Calculated properties

| Compound | Symmetry | Method | Remark | Result |
|---|---|---|---|---|
| Sc4Cr2Ga3C3 | No. 15 | r²SCAN | - | Cr–C nearest-neighbor distance 1.99 Å; Sc–C nearest-neighbor distance 2.26 Å; smallest gallium–gallium separation d_min 2.55 Å |
| CrRh6Al | No. 123 | r²SCAN | - | smallest rhodium–rhodium separation d_min 2.65 Å; Cr–Rh nearest-neighbor distance 2.66 Å; Rh–Al nearest-neighbor distance 2.68 Å |
| MgAg2Ga4 | No. 44 | r²SCAN | - | real part ε1 of the complex permittivity for 633 nm light -23; imaginary part of the relative permittivity at 633 nm 17 |
| RbV2AsO8 | P-3 | r²SCAN | - | average net Bader charge per Rb atom 0.91 e; average net Bader charge per V atom 2.28 e; average net Bader charge per As atom 3.00 e; average net Bader charge per O atom -1.06 e |
| Th2Zn | No. 140 | r²SCAN | - | interband ε2 at 0.5 eV 110; interband ε2 at 0.75 eV 91; interband ε2 at 1 eV 78; interband ε2 at 1.25 eV 63; interband ε2 at 1.5 eV 51; interband ε2 at 2 eV 29 |
| LuIrSn | No. 189 | r²SCAN | - | atomic volume 20.2 Å³/atom |
| Pb2ScInS5 | Cmc21 | r²SCAN | - | In 5p orbital occupancy per atom 1.6; S 3p orbital occupancy per atom 4.7; mean energy of the filled sulfur 3p states measured from the valence band edge -2.17 eV |
| Ca2Pd4Ga3Sn | No. 115 | r²SCAN | - | principal component of the electric field gradient at the calcium site 0.82 ×10²¹ V/m²; EFG asymmetry parameter η at the Ca site 0.25; magnitude of the Ca quadrupole coupling constant 0.813 MHz; highest Ca NQR frequency 0.173 MHz; principal component of the electric field gradient at the tin site -11.2 ×10²¹ V/m²; EFG asymmetry parameter η at the Sn site 0.00 |
| Cs2CuScBr6 | Fm-3m | r²SCAN+rVV10 | - | Sc–Br nearest-neighbor distance 2.66 Å; Cu–Br nearest-neighbor distance 2.67 Å; Cs–Br nearest-neighbor distance 3.76 Å |
| LaMn4Si2 | No. 136 | r²SCAN | - | magnitude of the Mn quadrupole coupling constant 16.0 MHz; highest Mn NQR frequency 4.61 MHz; principal component of the electric field gradient at the silicon site -0.80 ×10²¹ V/m²; EFG asymmetry parameter η at the Si site 0.80 |
| Rb3FeO3 | No. 12 | r²SCAN+U shifted to the HSE06 gap | - | threshold energy for direct absorption of 1 per micrometer 3.86 eV; theoretical E_onset − Eg 0.34 eV; threshold energy for direct absorption of 10 per micrometer 4.23 eV; direct contribution to the absorption coefficient at 589 nm 0.00 per μm; η_max of an ideal 0.5 μm thick solar cell (direct transitions only) 0.6 % |
| La5Zn | No. 123 | r²SCAN | metallic, and in good metals electrons carry most of the heat | B/G ratio 1.68; vl 2.92 km s⁻¹; speed of sound (transverse waves) 1.68 km s⁻¹; mean sound velocity vm 1.87 km s⁻¹; Debye temperature θD 171 K; theoretical minimum κL 0.33 W/mK |
| Sr2Ir5Si4 | Fmmm | r²SCAN | - | principal component of the electric field gradient at the strontium site 4.75 ×10²¹ V/m²; EFG asymmetry parameter η at the Sr site 0.86; magnitude of the Sr quadrupole coupling constant 35.0 MHz; highest Sr NQR frequency 5.47 MHz; principal component of the electric field gradient at the silicon site -3.65 ×10²¹ V/m²; EFG asymmetry parameter η at the Si site 0.89 |
| SrAl2Se2S2 | No. 66 | r²SCAN+rVV10 | - | principal component of the electric field gradient at the strontium site 3.18 ×10²¹ V/m²; EFG asymmetry parameter η at the Sr site 0.33; magnitude of the Sr quadrupole coupling constant 23.4 MHz; highest Sr NQR frequency 3.87 MHz; principal component of the electric field gradient at the aluminum site -1.15 ×10²¹ V/m²; EFG asymmetry parameter η at the Al site 0.29 |
| C15H18BrNO3 | No. 4 | r²SCAN+SOC | - | VB spin splitting 0.00 meV; conduction-band spin splitting Δc 0.00 meV |
| C16H30N4O2S2 | No. 2 | r²SCAN+rVV10 | - | splitting of the top two valence bands 0.00 eV |